DFT results

Compound; Space group; System; Theory; Remark; Result
F⁻ attack on the Si-N bond of Si(NH2)2-NH in the Si(NH2)2NH(SiH2NH)3 ring, a silicon nitride cluster model, in water; -; 3 additional explicit water molecules, 1 M etchant, associative pathway, not the lowest path found; PBE0-D3(BJ)/SMD//B3LYP-D4; "this method missed its lab check; ωB97M-V's Si-N barriers are far below those from measured etch rates"; activation free energy at 25 °C (largest rise from the reactants or any earlier minimum) 85.4 kJ/mol
interstitial Ag atom in a-SiO2 with an OH:Si ratio of 1:6; -; charge state q = +1, arithmetic mean over cells; DD-PBE0 on r2SCAN geometries; "not checked against measurements; the glass is a bond-switching model"; Em (10 Å, from lowest-energy site) 0.61 eV
F-substituted a-HfO2 that started with 6.7 OH per nm², with 1.7 F per nm² replacing OH; -; recoil ejection of HfF from the surface, single trajectory, recoil energy 17.91 eV, whole HfF group kicked along the outward surface normal, 5 Hf–O bonds to the surface, group's Hf atom 3.22 Å below the topmost atom, 1.19 nm² cell, 0 K; r2SCAN molecular dynamics; "may be off, as the trajectory didn't conserve energy well; a learned potential made the glass"; "ΔE_pot at 133.3 fs 12.80 eV; ΔE_pot at 164.43 fs 13.48 eV; ΔE_pot at 198.84 fs 13.21 eV; ΔE_pot at 236.04 fs 13.17 eV; ΔE_pot at 272.04 fs 12.87 eV; ΔE_pot at 305.04 fs 12.66 eV"
otherwise clean Si(001)-2×1, strained by +1.5% in its plane; -; "reaction SiH2Cl* → SiHCl* + H* (decomposition of an adsorbed fragment; the group's H moves to a surface Si atom that is two bonds from its site) at the two atoms of one dimer (Si-SiH2Cl and Si-Cl), 2.44 nm² cell"; rev-vdW-DF2//r2SCAN+rVV10; "not checked against measurements; a bare dimer is flat rather than buckled in some state; a ligand bridges two atoms, which the equation doesn't show; a state may be no true minimum; its electronic state is in doubt; on this stretched face a flat dimer may be lower; the reference surface relaxed to a lower form"; energy of reaction 0.41 eV
beta-Ga2O3; C2/m; Pb on Ga's site, octahedral Ga site, charge +1, no free-carrier scattering, 1e20 defects/cm³, averaged over directions; PBEsol (partly with r2SCAN force constants) + T-matrix and Boltzmann transport; the same calculation in r2SCAN missed its lab check on dopants that give free carriers; LTC at 300 K with the defect modelled solely by its mass difference ΔM 13.8 W m⁻¹ K⁻¹
surface reaction Al(CH3)I* → Al(CH3)* + I* on aluminum-terminated D023-ZrAl3(110); -; -; optB88-vdW//rev-vdW-DF2; "the same calculation in rev-vdW-DF2 missed its lab check; no saddle was found on the path; the top lies below the separated reactants or products"; Ea along the proposed path (from the adsorbed reactant) -0.05 eV
O interstitial near where HfO2 meets the (0001) face of GaN; -; 3.5 Å into a-HfO2 from interface 1, Ga-face GaN(0001)/a-HfO2, bonded to 3 Hf + 1 O for q = 0, to 4 Hf for q = -2; DFT-HSE06; "one site in one model; a metastable level; includes a wider rearrangement of the stack; not converged with the cell's size; this method missed its lab check"; "0/-1 CTL relative to the GaN VBM 1.24 eV; CTL (0/-1) depth below the GaN CBM 1.97 eV; Fermi level above the amorphous HfO2 VBM at which charge states 0 and -1 have equal formation energy 2.12 eV; thermodynamic transition level (0/-1), energy below the conduction band minimum of amorphous HfO2 3.44 eV; -1/-2 CTL relative to the GaN VBM 0.12 eV; CTL (-1/-2) depth below the GaN CBM 3.09 eV"
entrance-channel complex of the gas-phase In(CH3)F2 + Al(CH3)3 → In(CH3)2F + Al(CH3)2F exchange reaction; -; spin-zero state; ωB97M-V//ωB97X-D3(BJ); not checked against measurements; enthalpy relative to the separated reactants at 298 K -29.3 kJ/mol
normal spinel magnesium aluminium oxide; -; bismuth substituting for aluminum; DFT-r2SCAN; -; "Bi site-projected magnetic moment inside the PAW augmentation sphere, defect charge +1 0.16 Bohr magnetons; Bi site-projected magnetic moment inside the PAW augmentation sphere, defect charge -1 0.41 Bohr magnetons; Bi site-projected magnetic moment inside the PAW augmentation sphere, defect charge -3 0.34 Bohr magnetons"
amorphous SiO2 with 4.1 OH/nm²; -; "band of the bend of CH bonded to two C and Hf (the 5th highest in wavenumber of 6 such; 2 modes per cell) at the reacting site before the step O-H* + (O)2Hf(C5H5)(NMe2)* → (O)3Hf(C5H5)* + HNMe2 (earlier: HfCp(NMe2)3 binds at O-H and loses NMe2 as HNMe2, then the grafted group loses NMe2 as HNMe2 to another O-H), slab model with a cell area of 1.5 nm²"; r2SCAN+rVV10; "not checked against measurements; one small patch, and a learned potential made the glass"; integrated IR absorption intensity per cell, polarised along the surface normal 0.0 km/mol
Pb on free-standing graphene with an O_4 divacancy (O substituting rim carbons); -; transition-state structure for through-plane migration across the sheet; r2SCAN+rVV10; the highest hop lies on one face, not in the crossing; "distance from the sheet's mid-plane 1.57 angstrom; atoms-in-molecules (AIM) charge on Pb 1.35 e; shortest Pb-O distance 2.10 angstrom; deformation energy of the sheet 3.86 eV"
IrSi; Pnma; cleavage along the (100) plane, MnP prototype, lattice parameters b < a < c, cut across a 0.76 Å interplanar gap, each side ending in Si; r2SCAN+rVV10 on r2SCAN geometries; not checked against measurements; "relaxed cleavage energy (sum over both faces, 1×1 cell) 6.15 J m-2; ideal work of separation W_sep to create two unrelaxed surfaces 6.36 J m-2; maximum traction under rigid separation (estimated at the r2SCAN peak-traction opening) 45.7 GPa"